When F at the Σ5 (001) twist grain boundary in fcc Cu (substituting for Cu 0.6 Å from the boundary plane, one solute atom per 0.64 nm²) is calculated with r2SCAN meta-GGA (remark: this method missed its lab check), the segregation energy ΔE_seg from a bulk Cu substitutional site (negative if bound) is -0.75 eV.